First-principles data

compound  symmetry  system  method  remark  result
interstitial Co atom in organosilicate glass (SiCOH) with one methyl per three Si atoms  -  charge 0, mean over cells' lowest sites  r2SCAN  the glass is a bond-switching model  Co Bader charge 0.84 e; total spin magnetic moment 3 Bohr magnetons
AlN(10-10) (clean surface)  -  Co atom (in C12H10Co2O6; bonded to 6 C) of reacted dicobalt hexacarbonyl tert-butylacetylene (rearranged), coverage 0.59 per nm²  r²SCAN on r²SCAN+rVV10 geometries  other products may be lower  ground-state partial charge on Co from Bader analysis 0.67 e
adsorbate-free Co(0001)  -  surface Co atom (bonded to H and 9 Co, and to N of the adsorbate; 0.2 Å above the adsorbate-free surface's top heavy atom) beside the adsorbed product of the step NH3 → NH2* + H* (NH3 dissociates at a bond to H), coverage 1.19 per nm²  r²SCAN on r²SCAN+rVV10 geometries  the product may have lower forms  ground-state partial charge on Co from Bader analysis 0.27 e; Bader charge of Co with the core hole (hole charge included) 0.12 e; on-site spin magnetic moment μs of Co (ground state, no core hole) 1.81 Bohr magnetons; site-resolved Co spin moment after core-hole creation 0.49 Bohr magnetons
clean (-111)-oriented monoclinic HfO2 surface  -  Co atom (in C11H10Co2O5; bonded to 4 C and Co, and to O of the surface) of the adsorbed product of the step CCTBA → CO* + C11H10Co2O5* (CCTBA dissociates at its Co-C bond), coverage 0.76 per nm²  r²SCAN on r²SCAN+rVV10 geometries  the product may have lower forms  ground-state partial charge on Co from Bader analysis 0.67 e; Bader charge of Co with the core hole (hole charge included) 0.50 e; screening electrons gained by the adsorbate with the core hole (Bader count, which overstates charge transfer) 0.20
(0001)-oriented β-Si3N4 with surface concentrations of 6.0 × 10¹⁴ NH2/cm² and 6.0 × 10¹⁴ NH/cm²  -  Co atom (in a molecule with no bond to the surface; bonded to 5 C and Co; one of 2 alike) of intact adsorbed dicobalt hexacarbonyl tert-butylacetylene, coverage 0.67 per nm²  r²SCAN on r²SCAN+rVV10 geometries  -  ground-state partial charge on Co from Bader analysis 0.55 e
NiSi2  Fm-3m, no. 225  cobalt on the silicon site  r2SCAN  -  net Bader charge of cobalt -0.11 e; Co magnetic moment 0 Bohr magnetons; defect relaxation volume -8.4 Å³; minimum Co-Si distance 2.48 Å; minimum Co-Ni distance 2.52 Å
Co interstitial in a-Si4O5N2  -  charge +3, mean over cells' lowest sites  r2SCAN  a learned potential made the glass; charge or spin leaves the guest in some cells  Co Bader charge 1.23 e; total spin magnetic moment 3 Bohr magnetons
an extra Co atom in amorphous TeO2  -  charge -1, mean over cells' lowest sites  r2SCAN  a learned potential made the glass; charge or spin leaves the guest in some cells  Co Bader charge 1.30 e; total spin magnetic moment 2 Bohr magnetons